* adsorbate-free Ir(111), N atom (in C2H6N; bonded to 2 C, and to 2 Ir of the surface) of the adsorbed product of the step Ti(NMe2)4 → Ti(NMe2)3* + NMe2*, coverage 0.98 per nm²: r²SCAN+rVV10 (remark: the product may have lower forms) interatomic distance between bonded N and C atoms 1.47 angstrom, smallest r(N–Ir) to a substrate atom 2.10 angstrom, maximum bond length r_max(N–Ir_surf) 2.22 angstrom, height above the topmost non-hydrogen atom of the adsorbate-free surface 1.8 angstrom
* hydroxylated (-111) surface of monoclinic ZrO2 with 4.5 bridging OH groups per nm², N atom (in C7H10NZr; bonded to 2 C and Zr, and to Zr of the surface) of the adsorbed product of the step O-Zr(C5H5)(NMe2)2* → O-Zr(C5H5)(NMeCH2)* + HNMe2 (earlier: ZrCp(NMe2)3 binds at O-H and loses NMe2 as HNMe2), coverage 0.75 per nm²: r²SCAN+rVV10 (remark: the product may have lower forms) interatomic distance between bonded N and C atoms 1.46 angstrom, interatomic distance between bonded N and Zr atoms 2.20 angstrom, bond length between adsorbate N and surface Zr 2.29 angstrom, height above the topmost non-hydrogen atom of the adsorbate-free surface 1.1 angstrom
* β-Si3N4 (0001) facet functionalized with NH2 at 6.0/nm² and NH at 6.0/nm², N atom (in a molecule with no bond to the surface; bonded to 2 C and Ti; accepting an H bond from N; one of 4 alike) of intact adsorbed Ti(NMe2)4, coverage 0.67 per nm²: r²SCAN+rVV10 interatomic distance between bonded N and C atoms 1.45 angstrom, interatomic distance between bonded N and Ti atoms 1.92 angstrom, accepted H-bond length (H···acceptor, N donor) 2.32 angstrom, height above the topmost non-hydrogen atom of the adsorbate-free surface 3.0 angstrom
* 4H-carborundum, Ti–N complex (Ti_Si–N_i), 4H polytype, charge 0, Cs symmetry: HSE06 at r²SCAN's lattice d(N–C) at the defect 1.337 angstrom
* hydroxylated wurtzite ZnO(0001), with 5.6 bridging OH per nm², N atom (in C4H12GaN2; bonded to 2 C and Ga) of the adsorbed product of the step O-H* + Ga(NMe2)3 → O-Ga(NMe2)2* + HNMe2, coverage 0.92 per nm²: r²SCAN+rVV10 (remark: the slab has an unscreened polarization field; the product may have lower forms) interatomic distance between bonded N and C atoms 1.44 angstrom, interatomic distance between bonded N and Ga atoms 1.85 angstrom, height above the topmost non-hydrogen atom of the adsorbate-free surface 3.3 angstrom
* Ru(0001) with 1 ML of H in fcc sites, N atom (in C12H31MoN4, which has no bond to the surface; bonded to C and Mo; one of 2 alike) of reacted Mo(NtBu)2(NMe2)2 (turned into C12H31MoN4 (with H from the slab, with no bond to the surface)), coverage 0.63 per nm²: r²SCAN+rVV10 (remark: other products may be lower) interatomic distance between bonded N and C atoms 1.44 angstrom, interatomic distance between bonded N and Mo atoms 1.75 angstrom, height above the topmost non-hydrogen atom of the adsorbate-free surface 6.0 angstrom